crystal; space group; case; functional; remark; result
surface reaction SiCl(CH3)2_ads → Si(CH3)2_ads + Cl_ads on single-crystal Cu(111); -; -; r2SCAN+rVV10//rev-vdW-DF2; the same calculation in rev-vdW-DF2 missed its lab check; transition-state energy relative to the adsorbed reactant 0.20 eV
reaction TiCpCl3* → TiCpCl2* + Cl* on Si-terminated C54-TiSi2(111); -; -; rev-vdW-DF2; this method puts whole depositions too far uphill; energy of reaction with all species adsorbed separately -0.30 eV
interstitial O at the Σ5 (310)[001] symmetric tilt grain boundary in fluorite CoSi2; -; one solute atom per 0.89 nm²; DFT-PBEsol; not checked against measurements; most negative segregation energy from an interstitial site in bulk CoSi2 (negative if segregation is favoured) -1.48 eV
CuSe2; Pnnm, no. 58; r2SCAN structure, axes c < a < b; DFT-PBEsol; -; "Sharvin conductance per unit area through the (001) plane 0.534 ×10¹⁵ S/m²; Sharvin conductance per unit area through the (100) plane 0.612 ×10¹⁵ S/m²; Sharvin conductance per unit area through the (010) plane 0.464 ×10¹⁵ S/m²; Sharvin conductance per unit area through the (110) plane 0.589 ×10¹⁵ S/m²; Sharvin conductance per unit area through the (101) plane 0.563 ×10¹⁵ S/m²; Sharvin conductance per unit area through the (011) plane 0.541 ×10¹⁵ S/m²"
H_i in a-InGaZnO4 (quench rate 270 K/ps); -; 168-atom sample no. 5, Fermi level at the conduction band minimum, against ½H2; HSE06 (relaxed in HSE06); "a learned potential made the glass; not checked against measurements; includes a lasting rearrangement of the glass"; defect formation energy at the lowest-energy site (q = -1, OH beside two trapped electrons) -1.10 eV
(Mg, La) co-substituted perovskite SrTiO3 (1 Mg on Ti sites and 2 La on Sr sites per 8 formula units); -; lowest arrangement found, stress-free, space group P1, pseudocubic axes a ≤ b ≤ c, single domain at 0 K and fixed strain; r2SCAN+rVV10 with PBEsol's Born charges and ε∞; "this method missed its lab check; functionals disagree on how polar it is; the cell is polar, so this may be a frozen ferroelectric's response; omits the quantum motion that keeps real SrTiO3 non-polar"; "Tr(ε_static)/3 186; static dielectric constant along a 255; static relative permittivity along the b axis 156; static relative permittivity along the c axis 147"
glassy Ga2O3; -; "O atom (bonded to 3 Ga; 3.38 Å from the defect) at an O vacancy holding one H (charge -1; as H on metal; the missing O was bonded to 4 Ga; nearest metals Ga at 1.9 Å, Ga at 2.1 Å, Ga at 2.2 Å, Ga at 2.3 Å and Ga at 3.2 Å)"; LAK on r2SCAN geometries; "such values missed their lab check; a learned potential made the glass; metals trap two of the electrons, and in HSE06 such forms are almost never as stable as charge +1"; ¹⁷O C_Q 3.27 MHz
amorphous In-Zn oxide (In:Zn = 2:1); -; "Zn atom (bonded to 4 O; 3.72 Å from the defect) at an O vacancy holding one H (charge -1; as H on metal; the missing O was bonded to 3 In and 1 Zn; nearest metals In at 1.8 Å, In at 2.0 Å, Zn at 2.1 Å, In at 3.2 Å and In at 3.4 Å)"; HSE06 on r2SCAN geometries; "such values missed their lab check; a learned potential made the glass; it may ionize in a larger cell; metals trap two of the electrons, and in HSE06 such forms are almost never as stable as charge +1; includes a lasting rearrangement of the glass"; electric quadrupole interaction constant C_Q(⁶⁷Zn) -34.5 MHz
HNMe2 adsorbed on bare bixbyite In2O3(111); -; coverage 0.56 per nm², intact; HSE06-D3//r2SCAN+rVV10; -; electronic adsorption energy ΔE_ads, exothermic negative -1.39 eV
a-In–Ga–Zn–O with cation ratio In:Ga:Zn = 2:2:1; -; Ga atom (bonded to 5 O at 1.86 to 2.13 Å) (the higher in coupling of 2 such), defect-free, quenched sample 5; HSE06 on r2SCAN geometries; "such values missed their lab check; a learned potential made the glass"; NQCC C_Q for Ga-71 12.6 MHz
the reaction cyclo[CH(O)CH2CH2CHCHCH2CH2CH]* → cyclo[CCH2CH2CHCH(O)CH2CH2CH]* + H* on Ir(211); -; -; harmonic transition-state theory on optB88-vdW//rev-vdW-DF2; the same calculation in rev-vdW-DF2 missed its lab check on barriers; "log10(k1/s⁻¹), forward step, T = 200 °C 12.1; log10(k1/s⁻¹), forward step, T = 300 °C 12.3; log10(k1/s⁻¹), forward step, T = 400 °C 12.5; log10(k_rev/s⁻¹) at 300 °C, per site at unit coverages 6.1"
parallel-stacked bilayer WS2 in AbA AbA registry; -; under a vertical pressure of 4 GPa, sites lettered from the bottom, anions in capitals; DFT (LDA); not checked against measurements; "H − H(AbA BcB) 202.96 meV per unit cell; interlayer spacing d (between the facing atomic planes) 3.261 Å"